First-principles data

a fit to the RPA's screening (on r²SCAN's bands) run on GaAl3N4 (Cmcm) finished: inverse range of the screening = 1.37 Å⁻¹
a fit to the RPA's screening (on r²SCAN's bands) run on Sr3Cd2As2Se2 (R-3m) finished: inverse range of the screening = 1.20 Å⁻¹
a fit to the RPA's screening (on r²SCAN's bands) run on Zr6O11 (Pmm2) finished: inverse range of the screening = 1.42 Å⁻¹
a fit to the RPA's screening (on r²SCAN's bands) run on BaYAgSeS2 (P21/m) finished: inverse range of the screening = 1.26 Å⁻¹
a fit to the RPA's screening (on r²SCAN's bands) run on CaBAsO5 (C2/c) finished: inverse range of the screening = 1.49 Å⁻¹
a fit to the RPA's screening (on r²SCAN's bands) run on YCuTe2 (P3m1) finished: inverse range of the screening = 1.22 Å⁻¹
a fit to the RPA's screening (on r²SCAN's bands) run on Rb3Bi7O9Te3 (P6_3) finished: inverse range of the screening = 1.09 Å⁻¹
a fit to the RPA's screening (on r²SCAN's bands) run on Mg13Ti3O14 (Pm-3m) finished: inverse range of the screening = 1.35 Å⁻¹
a fit to the RPA's screening (on r²SCAN's bands) run on CdZn2F6 (P4_2/mnm) finished: inverse range of the screening = 1.44 Å⁻¹
a fit to the RPA's screening (on r²SCAN's bands) run on Zn4GeTe5 (P3m1) finished: inverse range of the screening = 1.16 Å⁻¹
a fit to the RPA's screening (on r²SCAN's bands) run on MgHg4S5 (I-4) finished: inverse range of the screening = 1.20 Å⁻¹
a fit to the RPA's screening (on r²SCAN's bands) run on BaMg2Sb2 (P-3m1) finished: inverse range of the screening = 1.11 Å⁻¹
a fit to the RPA's screening (on r²SCAN's bands) run on Tl2Pd3Se4 (Fmmm) finished: inverse range of the screening = 1.25 Å⁻¹
a fit to the RPA's screening (on r²SCAN's bands) run on magnesium ditantalate (P-31m) finished: inverse range of the screening = 1.42 Å⁻¹
a fit to the RPA's screening (on r²SCAN's bands) run on Zn2Ti3O8 (P6_3mc) finished: inverse range of the screening = 1.42 Å⁻¹
a fit to the RPA's screening (on r²SCAN's bands) run on La2AlRhO6 (R-3) finished: inverse range of the screening = 1.50 Å⁻¹
a fit to the RPA's screening (on r²SCAN's bands) run on NaGaSe2 (I-42d) finished: inverse range of the screening = 1.12 Å⁻¹
a fit to the RPA's screening (on r²SCAN's bands) run on ScInAl2O6 (P2_1/m) finished: inverse range of the screening = 1.49 Å⁻¹
a fit to the RPA's screening (on r²SCAN's bands) run on alacranite (As8S9) (P2/c) finished: inverse range of the screening = 1.21 Å⁻¹
a fit to the RPA's screening (on r²SCAN's bands) run on SrY2Ga2O5S2 (I4/mmm) finished: inverse range of the screening = 1.42 Å⁻¹
a fit to the RPA's screening (on r²SCAN's bands) run on YPaO4 (C2/m) finished: inverse range of the screening = 1.46 Å⁻¹
a fit to the RPA's screening (on r²SCAN's bands) run on Ba2CdAs2 (Pmmn) finished: inverse range of the screening = 1.16 Å⁻¹
a fit to the RPA's screening (on r²SCAN's bands) run on OsSbS (P2_1/c) finished: inverse range of the screening = 1.40 Å⁻¹
a fit to the RPA's screening (on r²SCAN's bands) run on hafnium trisulphide (P2_1/m) finished: inverse range of the screening = 1.34 Å⁻¹
a fit to the RPA's screening (on r²SCAN's bands) run on TlIn2F7 (C2/m) finished: inverse range of the screening = 1.36 Å⁻¹
a fit to the RPA's screening (on r²SCAN's bands) run on RbBaZrNbO6 (P4/nmm) finished: inverse range of the screening = 1.40 Å⁻¹
a fit to the RPA's screening (on r²SCAN's bands) run on HfTiRu4Ge2 (R-3m) finished: inverse range of the screening = 1.56 Å⁻¹
a fit to the RPA's screening (on r²SCAN's bands) run on ScSb3O6(PO4)2 (R-3m) finished: inverse range of the screening = 1.38 Å⁻¹
a fit to the RPA's screening (on r²SCAN's bands) run on K6Li4Ba5Mg5H30 (R-3m) finished: inverse range of the screening = 1.19 Å⁻¹
a fit to the RPA's screening (on r²SCAN's bands) run on Cs2SrTaO4F (Cmcm) finished: inverse range of the screening = 1.31 Å⁻¹
a fit to the RPA's screening (on r²SCAN's bands) run on Ag3PSe4 (Pmn2_1) finished: inverse range of the screening = 1.23 Å⁻¹
a fit to the RPA's screening (on r²SCAN's bands) run on BaWS4 (I4_1/acd) finished: inverse range of the screening = 1.19 Å⁻¹